Crystal	System	Theory	Remark	Lower limit of log10 of the uptake rate on W(110) over that on SiO2 (150 °C)	Lower limit of log10 of the uptake rate on W(110) over that on SiO2 (250 °C)	Lower limit of log10 of the uptake rate on W(110) over that on SiO2 (350 °C)	Upper limit of log10 of the uptake rate on W(110) over that on SiO2 (150 °C)	Upper limit of log10 of the uptake rate on W(110) over that on SiO2 (250 °C)	Upper limit of log10 of the uptake rate on W(110) over that on SiO2 (350 °C)
clean W(110) vs. amorphous SiO2 with 4.1 OH/nm²	initial uptake of trichloro(cyclopentadienyl)hafnium after the inhibitor acetylacetone (enol) (100 Pa; a full layer wherever it stays), p_precursor = 10 Pa	transition-state theory on rev-vdW-DF2//r²SCAN+rVV10 (no better than guessing on published processes)	this method missed its lab check on sticking probabilities; first steps on ideal surfaces, not a film's selectivity; one patch of a glass that a learned potential made; the limits are for a further step that takes 1 s or no time; the slab has a lower form; this approach missed its lab check on selectivity; uptake on SiO2 may be too low; uptake on W(110) is rough	-22.1	-18.4	-17.3	-19.5	-15.7	-13.0